DFT results

When CoLaAs2 [P4/nmm, tetragonal] (keeping the LaCoSb2 lattice) is calculated with PBEsol+DMFT, the largest long-lived d-shell local moment in the paramagnetic state is 0.674 μ_B, the instantaneous d-shell moment (maximum over sites) is 1.548 μ_B and the m*/m_band is 1.963.
We ran PBEsol+DMFT on GdCr4C4 [I4/m] and found that its largest long-lived d-shell local moment in the paramagnetic state is 0.314 μ_B, its instantaneous d-shell moment (maximum over sites) is 1.878 μ_B and its m*/m_band is 1.308.
We ran PBEsol+DMFT on Mn8Ga [I4/mmm] and found that its largest long-lived d-shell local moment in the paramagnetic state is 0.583 μ_B, its instantaneous d-shell moment (maximum over sites) is 2.123 μ_B and its m*/m_band is 1.734.
When Zr4Fe7Ge6 [Im-3m] (+1.5% biaxial strain in the (001) plane) is calculated with PBEsol+DMFT, the largest long-lived d-shell local moment in the paramagnetic state is 1.134 μ_B, the instantaneous d-shell moment (maximum over sites) is 2.052 μ_B and the m*/m_band is 2.458.
When Mn3Ge [Pm-3m, cubic] (uniaxial [001] strain of +1.5%) is calculated with PBEsol+DMFT, the largest long-lived d-shell local moment in the paramagnetic state is 1.970 μ_B and the instantaneous d-shell moment (maximum over sites) is 2.634 μ_B.
We ran PBEsol+DMFT on PdMnP [P4/nmm, tetragonal] and found that its largest long-lived d-shell local moment in the paramagnetic state is 2.775 μ_B and its instantaneous d-shell moment (maximum over sites) is 3.113 μ_B.
When Rh5Co [Cmmm] is calculated with PBEsol+DMFT, the largest long-lived d-shell local moment in the paramagnetic state is 0.817 μ_B, the instantaneous d-shell moment (maximum over sites) is 1.704 μ_B and the m*/m_band is 1.498.
We ran PBEsol+DMFT on AuPdV2S4 [P312, trigonal] and found that its largest long-lived d-shell local moment in the paramagnetic state is 0.245 μ_B, its instantaneous d-shell moment (maximum over sites) is 1.814 μ_B and its m*/m_band is 1.268.
When Ni3CoY2Si4 [P-4m2, tetragonal] (biaxial ε∥ = +1%, (100) plane) is calculated with PBEsol+DMFT, the largest long-lived d-shell local moment in the paramagnetic state is 0.343 μ_B, the instantaneous d-shell moment (maximum over sites) is 1.424 μ_B and the m*/m_band is 1.293.
When SrNiP6 [C2/m] (on the lattice of SrPdP6) is calculated with PBEsol+DMFT, the largest long-lived d-shell local moment in the paramagnetic state is 0.000 μ_B, the instantaneous d-shell moment (maximum over sites) is 0.936 μ_B and the m*/m_band is 1.049.
We ran PBEsol+DMFT on Rh6CoTa [P4/mmm, tetragonal] and found that its largest long-lived d-shell local moment in the paramagnetic state is 1.403 μ_B, its instantaneous d-shell moment (maximum over sites) is 1.855 μ_B and its m*/m_band is 2.074.
We ran PBEsol+DMFT on Al2GaCo [Cmcm, orthorhombic] (biaxial ε∥ = -3%, (010) plane) and found that its largest long-lived d-shell local moment in the paramagnetic state is 0.121 μ_B, its instantaneous d-shell moment (maximum over sites) is 1.311 μ_B and its m*/m_band is 1.233.
When FePt6Ni [P4/mmm] (+1.5% biaxial strain in the (001) plane) is calculated with PBEsol+DMFT, the largest long-lived d-shell local moment in the paramagnetic state is 2.713 μ_B and the instantaneous d-shell moment (maximum over sites) is 2.887 μ_B.
We ran PBEsol+DMFT on WCoP2 [P6_3/mmc, hexagonal] and found that its largest long-lived d-shell local moment in the paramagnetic state is 0.079 μ_B, its instantaneous d-shell moment (maximum over sites) is 1.313 μ_B and its m*/m_band is 1.148.
We ran PBEsol+DMFT on Ti2Sb2TeSe [Imm2, orthorhombic] (at 1 GPa) and found that its largest long-lived d-shell local moment in the paramagnetic state is 0.078 μ_B, its instantaneous d-shell moment (maximum over sites) is 1.609 μ_B and its m*/m_band is 1.120.
We ran PBEsol+DMFT on V2Cu3Ni3 [Pmmm] (+3.6% uniaxial strain along [010]) and found that its largest long-lived d-shell local moment in the paramagnetic state is 2.062 μ_B and its instantaneous d-shell moment (maximum over sites) is 2.638 μ_B.
When Ir2Co3PtFe2 [Pmmm, orthorhombic] is calculated with PBEsol+DMFT, the largest long-lived d-shell local moment in the paramagnetic state is 1.753 μ_B, the instantaneous d-shell moment (maximum over sites) is 2.370 μ_B and the m*/m_band is 2.587.
We ran PBEsol+DMFT on BeCu4S5 [R3m] (-0.5% biaxial strain in the (11-20) plane) and found that its largest long-lived d-shell local moment in the paramagnetic state is 0.031 μ_B, its instantaneous d-shell moment (maximum over sites) is 0.562 μ_B and its m*/m_band is 1.037.
We ran PBEsol+DMFT on Zr4MoHfN6 [Pm, monoclinic] (ε = +2.4% along [001], all other strain components zero) and found that its largest long-lived d-shell local moment in the paramagnetic state is 0.192 μ_B, its instantaneous d-shell moment (maximum over sites) is 1.637 μ_B and its m*/m_band is 1.083.
We ran PBEsol+DMFT on Fe2Pr2O3Se2 [I4/mmm, tetragonal] and found that its largest long-lived d-shell local moment in the paramagnetic state is 3.744 μ_B and its instantaneous d-shell moment (maximum over sites) is 3.783 μ_B.
We ran PBEsol+DMFT on GaRu3 [Pm-3m, cubic] and found that its largest long-lived d-shell local moment in the paramagnetic state is 0.279 μ_B, its instantaneous d-shell moment (maximum over sites) is 1.584 μ_B and its m*/m_band is 1.360.
We ran PBEsol+DMFT on PdAlCl6 [P-1] (on the lattice of PdGaCl6) and found that its largest long-lived d-shell local moment in the paramagnetic state is 0.671 μ_B and its instantaneous d-shell moment (maximum over sites) is 1.146 μ_B.
When MnCaCl5 [C2/c, monoclinic] is calculated with PBEsol+DMFT, the largest long-lived d-shell local moment in the paramagnetic state is 4.061 μ_B and the instantaneous d-shell moment (maximum over sites) is 4.151 μ_B.
When Mn2PdCoFe4 [I4/mmm, tetragonal] is calculated with PBEsol+DMFT, the largest long-lived d-shell local moment in the paramagnetic state is 1.108 μ_B, the instantaneous d-shell moment (maximum over sites) is 2.224 μ_B and the m*/m_band is 2.383.
When TiTa2Sr3O9 [P-3m1, trigonal] (uniaxial [11-20] strain of -2.4%) is calculated with PBEsol+DMFT, the largest long-lived d-shell local moment in the paramagnetic state is 0.248 μ_B, the instantaneous d-shell moment (maximum over sites) is 1.341 μ_B and the m*/m_band is 1.212.
When TiCaN2 [I-42d, tetragonal] is calculated with PBEsol+DMFT, the largest long-lived d-shell local moment in the paramagnetic state is 0.034 μ_B and the instantaneous d-shell moment (maximum over sites) is 1.379 μ_B.
We ran PBEsol+DMFT on Ni4MnY [F-43m, cubic] and found that its largest long-lived d-shell local moment in the paramagnetic state is 3.859 μ_B and its instantaneous d-shell moment (maximum over sites) is 3.954 μ_B.
We ran PBEsol+DMFT on Co6BSn2 [P-62m] (on the lattice of Co6BGe2) and found that its largest long-lived d-shell local moment in the paramagnetic state is 0.396 μ_B, its instantaneous d-shell moment (maximum over sites) is 1.432 μ_B and its m*/m_band is 1.677.
We ran PBEsol+DMFT on PtCo [R-3m, rhombohedral] (at 10 GPa) and found that its largest long-lived d-shell local moment in the paramagnetic state is 1.264 μ_B, its instantaneous d-shell moment (maximum over sites) is 1.773 μ_B and its m*/m_band is 2.909.
When Ni5In [P-62m, hexagonal] is calculated with PBEsol+DMFT, the largest long-lived d-shell local moment in the paramagnetic state is 0.242 μ_B, the instantaneous d-shell moment (maximum over sites) is 1.020 μ_B and the m*/m_band is 2.030.
When MnFe3Pd3Ni [Pmm2] is calculated with PBEsol+DMFT, the largest long-lived d-shell local moment in the paramagnetic state is 3.791 μ_B and the instantaneous d-shell moment (maximum over sites) is 3.905 μ_B.
We ran PBEsol+DMFT on Co4Fe3Si2 [P-3m1, trigonal] and found that its largest long-lived d-shell local moment in the paramagnetic state is 2.457 μ_B and its instantaneous d-shell moment (maximum over sites) is 2.681 μ_B.